First-principles data

| crystal | symmetry | system | method | remark | result |
|---|---|---|---|---|---|
| EuRhSi3 | I4mm | (100) surface, 6.2 Å film | HSE06 | doubtful: it includes the strain energy of another functional's geometry | surface energy 1.11 J/m2 |
| CaYRh2 | P4/mmm | - | HSE06 | doubtful: it includes the strain energy of another functional's geometry | formation energy -0.76 eV/atom |
| Sc5ZrP6 | C2/m | (010) surface, 16.7 Å film | HSE06 | - | density of states within about 0.2 eV of the Fermi level 0.159 states/eV per atom |
| La3RhIn3Sn2(10-10) surface | P-62m | 13.3 Å thick film | r2SCAN+SOC | - | density of states within about 0.2 eV of the Fermi level 0.505 states/eV per atom |
| Ti2VB2 | P4/mbm | Ti_V (q = 0) center, simulation box of 30 atoms | OFR2 | - | density of states within about 0.4 eV of the Fermi level 0.888 states/eV per atom |
| Y8ZnP3Te4 | R-3m | neutral Y vacancy (next to 3 P and 3 Te), 32-atom cell, from the pure elements | r2SCAN | - | formation energy 3.36 eV |
| CuCoS2(11-20) surface | R-3m | 11.6 Å thick film | MACE-MPA-0 (machine-learned potential) | - | surface energy 0.69 J/m2 |
| YRhZn(10-10) surface | P-62m | 12.2 Å thick film | r2SCAN | - | surface energy 1.44 J/m2 |
| Tl2PbZrS4 | C2/c | Tl_Zr (q = 0) center, 32-atom simulation cell, with respect to the elemental phases | r2SCAN+SOC | doubtful: it includes the strain energy of another functional's geometry | formation energy 5.92 eV |
| Ta3Al | Cmcm | - | r2SCAN | - | density of states within about 0.2 eV of the Fermi level 0.440 states/eV per atom |
| WPd12In3 | P4/mmm | In_Pd (q = 0) center (site 1 of 5), simulation box of 32 atoms | r2SCAN | - | density of states within about 0.4 eV of the Fermi level 0.494 states/eV per atom |
| Ag5Al3(11-20) surface | R3m | 5.8 Å thick film | r2SCAN+D3(BJ)-ATM | - | density of states within about 0.2 eV of the Fermi level 0.261 states/eV per atom |
| Ru5Co | R32 | O_i (q = 0) center, simulation box of 24 atoms | PBEsol | - | largest shift of a host atom 0.328 Å |
| Y5Co2Pt | Fmmm | Fe_Co center, on 1 of 8 sublattice sites | optB88-vdW | - | density of states within about 0.4 eV of the Fermi level 0.926 states/eV per atom |
| Hf4Ru7Ge6 | Im-3m | Ru_Hf (q = 0) center, simulation box of 34 atoms | r2SCAN | - | mean outward shift of the defect site's first shell of neighbours -0.058 Å; largest shift of a host atom 0.081 Å |
| Mg2YAs2 | - | (11-20) film, about 11 Å thick (on the ordered crystal's own axes), with Cd for the outermost Mg | HISS+SOC | - | density of states within about 0.2 eV of the Fermi level 0.249 states/eV per atom |
| TiMo2Ge6 | C222 | Va_Ge (q = 0) center (next to 5 Ge, 2 Mo and 3 Ti), 36-atom simulation cell, with respect to the elemental phases | optB88-vdW | doubtful: it includes the strain energy of another functional's geometry | formation energy 0.50 eV |
| PdPtSn2S8 | P-1 | - | SevenNet-l3i5+D3(BJ) (machine-learned potential) | - | bulk modulus 47 GPa |
| FeCo7 | Fm-3m | Va_Fe (q = 0) center, 32-atom supercell, Fe-rich conditions | PBEsol | - | formation energy 2.08 eV |
| TaTi2Sn2Se10 | P3m1 | P_Se center (site 9 of 10), on 1 of 30 sublattice sites | r2SCAN+D3(BJ) | - | density of states within about 0.4 eV of the Fermi level 0.349 states/eV per atom |
| Li2UTe3 | C2/m | - | PBEsol | - | largest spin moment on one atom 2.019 μB |
| Cr2GaSe4 | Fd-3m | neutral Ga vacancy, 28-atom cell, from the pure elements | r2SCAN | doubtful: it includes the strain energy of another functional's geometry | formation energy -0.30 eV |
| NaAg3ZrSe4 | P-43m | - | BLYP | - | volume 30.8 Å³/atom |
| Mo2SSeTe2 | C2/m | nanosheet, 1 ML | PET-MAD-S 1.6+D3(BJ) (machine-learned potential) | - | cleavage energy 0.43 J/m2 |